Formula, System, Functional, Remark, Result
amorphous WO3 with 4.1 OH per nm² (a model of tungsten's native oxide), "reaction [C2H3O2]* + Ru(tmm)(CO)3 → [C2H3O2]Ru(tmm)(CO)2* + CO (Ru(tmm)(CO)3 = tricarbonyl(trimethylenemethane)ruthenium) at a full inhibitor layer of acetic acid (bound by AcOH + OH* → C2H3O2* + H2O; 3.4 per nm²), 1.46 nm² cell", r2SCAN+rVV10, an unconfirmed saddle; one patch of a glass that a learned potential made, Ru–O distance between the reacting atoms in the transition state 2.68 angstrom; Ru–C distance between the reacting atoms in the transition state 2.89 angstrom
non-crystalline SiO₂ with 4.1 surface OH groups per square nanometer, "reaction [C2H3O2]* + Ru(dmbd)(CO)3 → [C2H3O2]Ru(dmbd)(CO)2* + CO (Ru(dmbd)(CO)3 = tricarbonyl(2,3-dimethylbutadiene)ruthenium) at a full inhibitor layer of acetic acid (bound by AcOH + OH* → C2H3O2* + H2O; 3.4 per nm²), cell footprint 1.45 nm²", r2SCAN+rVV10, an unconfirmed saddle; one patch of a glass that a learned potential made; the slab has a lower form, Ru–O distance between the reacting atoms in the transition state 2.67 angstrom; Ru–C distance between the reacting atoms in the transition state 2.57 angstrom
disordered RuO₂ on Ru(0001) with an OH density of 3.8 nm⁻² (ruthenium native-oxide model), "reaction Ru(tmm)(CO)3 → Ru(tmm)(CO)2* + CO (Ru(tmm)(CO)3 = tricarbonyl(trimethylenemethane)ruthenium) at a full inhibitor layer of butanethiol (bound by BuSH + OH* → C4H9S* + H2O; 3.8 per nm²), less one molecule per cell,, cell footprint 1.57 nm²", r2SCAN+rVV10, a spectator ligand has slipped on or left its metal; an unconfirmed saddle; one patch of a glass that a learned potential made; the reference layer relaxed to a lower form, Ru–O distance between the reacting atoms in the transition state 2.20 angstrom; Ru–C distance between the reacting atoms in the transition state 2.09 angstrom
amorphous TiO2 with 4.1 OH per nm², "reaction [C2H5O]* + Ru(tmm)(CO)3 → [C2H5O]Ru(tmm)(CO)2* + CO (Ru(tmm)(CO)3 = tricarbonyl(trimethylenemethane)ruthenium) at a full inhibitor layer of ethanol (bound by EtOH + OH* → C2H5O* + H2O; 4.1 per nm²), 1.46 nm² cell", r2SCAN+rVV10, an unconfirmed saddle; one patch of a glass that a learned potential made, Ru–O distance between the reacting atoms in the transition state 2.60 angstrom; Ru–C distance between the reacting atoms in the transition state 2.69 angstrom
"hydroxylated monoclinic ZrO2(-111), with 4.5 bridging OH per nm²", "reaction [C4H9O]* + Ru(tmm)(CO)3 → [C4H9O]Ru(tmm)(CO)2* + CO (Ru(tmm)(CO)3 = tricarbonyl(trimethylenemethane)ruthenium) at a full inhibitor layer of butanal (bound by butanal + H* → C4H9O*; 3.0 per nm²), less one molecule per cell,, 1.33 nm² cell", r2SCAN+rVV10, an unconfirmed saddle, Ru–O distance between the reacting atoms in the transition state 2.76 angstrom; Ru–C distance between the reacting atoms in the transition state 2.71 angstrom
bare Ru(0001), "reaction [C6H15O3Si]* + Ru(chd)(CO)3 → [C6H15O3Si]Ru(chd)(CO)2* + CO (Ru(chd)(CO)3 = tricarbonyl(1,3-cyclohexadiene)ruthenium) at a full inhibitor layer of trimethoxy(propyl)silane (bound by Si(nPr)(OMe)3 → SiC6H15O3* + ½ H2; 1.9 per nm²), 1.57 nm² cell", r2SCAN+rVV10, -, Ru–O distance between the reacting atoms in the transition state 2.88 angstrom; Ru–C distance between the reacting atoms in the transition state 3.29 angstrom
bare TiN(100) slab, "reaction [C4H7O]* + Ru(dmbd)(CO)3 → [C4H7O]Ru(dmbd)(CO)2* + CO (Ru(dmbd)(CO)3 = tricarbonyl(2,3-dimethylbutadiene)ruthenium) at a full inhibitor layer of butanal (bound by butanal → C4H7O* + ½ H2; 5.6 per nm²), cell footprint 1.78 nm²", r2SCAN+rVV10, a spectator ligand has slipped on or left its metal, Ru–O distance between the reacting atoms in the transition state 2.37 angstrom; Ru–C distance between the reacting atoms in the transition state 3.16 angstrom
clean Cu(111), "reaction RuO4 → RuO3* + O* at a full inhibitor layer of hexafluoroacetylacetone (enol) (bound by Hhfac → C5HO2F6* + ½ H2; 2.7 per nm²), cell footprint 1.48 nm²", r2SCAN+rVV10, "an unconfirmed saddle; the inhibitors move aside, over an unknown barrier", Ru–O distance between the reacting atoms in the transition state 2.50 angstrom; Ru–Cu distance between the reacting atoms in the transition state 2.92 angstrom; O–Cu distance between the reacting atoms in the transition state 1.91 angstrom
amorphous Si3N4 with 4.3 NH2 and 4.3 NH per nm², "reaction [C5HF6O2]* + Ru(tmm)(CO)3 → [C5HF6O2]Ru(tmm)(CO)2* + CO (Ru(tmm)(CO)3 = tricarbonyl(trimethylenemethane)ruthenium) at a full inhibitor layer of hexafluoroacetylacetone (enol) (bound by Hhfac + NH2* → C5HO2F6* + NH3; 1.7 per nm²), 1.16 nm² cell", r2SCAN+rVV10, one patch of a glass that a learned potential made; the slab has a lower form, Ru–O distance between the reacting atoms in the transition state 2.77 angstrom; Ru–C distance between the reacting atoms in the transition state 3.02 angstrom
Cu₂O(100) with 5.6 bridging OH/nm² (model of native copper oxide), "reaction [C5H7O2]* + Ru(tmm)(CO)3 → [C5H7O2]Ru(tmm)(CO)2* + CO (Ru(tmm)(CO)3 = tricarbonyl(trimethylenemethane)ruthenium) at a full inhibitor layer of acetylacetone (enol) (bound by Hacac + OH* → C5H7O2* + H2O; 2.8 per nm²), cell footprint 1.43 nm²", r2SCAN+rVV10, an unconfirmed saddle, Ru–O distance between the reacting atoms in the transition state 2.64 angstrom; Ru–C distance between the reacting atoms in the transition state 2.57 angstrom